A complex of a Cd-on-Ga substitution and a S-on-N substitution in gallium nitride (q = 0, point group Cs) was studied in PBEsol at r²SCAN's lattice, where its mean distance from S to 3 Ga neighbours (for the defect's S) equals 2.222 Å.
An O atom (bonded to 2 In and 2 Zn; 3.15 Å from the defect) at an O vacancy holding one H (charge +1; as H on metal; the missing O was bonded to 4 Zn; nearest metals Zn at 1.9 Å, Zn at 1.9 Å, Zn at 2.0 Å, Zn at 2.5 Å and Zn at 3.5 Å) in amorphous In-Zn oxide (In:Zn = 1:2) was studied in HSE06 on r²SCAN geometries (remark: such values missed their lab check; a learned potential made the glass), where its quadrupole coupling C_Q of ¹⁷O equals -2.45 MHz.
the reaction AlH2(iPr-amd)* → AlH2* + iPr-amd* on Al/Cu-terminated θ-CuAl2(101) (iPr-amd: N,N'-diisopropylacetamidinate) was studied in r²SCAN+rVV10//rev-vdW-DF2 (remark: this method puts whole depositions too far uphill), where its reaction energy (each species adsorbed separately) equals 0.41 eV.
a-Si2N2O bearing 1.7 NH2, 3.4 OH and 3.4 NH nm⁻², after adsorption of 5.1 HCl nm⁻² (surface unit cell of 1.18 nm²) was studied in r²SCAN+rVV10 (remark: a rebuilt layer, which a real surface needn't reach; from a provisional projection; one patch of a glass that a learned potential made; the starting surface has a lower form), where its mean ICOHP of the intact back bonds to Si before the modification (surface N bonded to 1 H of the added atoms) equals -8.29 eV and its mean ICOHP of the intact back bonds to Si after the modification (surface N bonded to 1 H of the added atoms) equals -7.59 eV.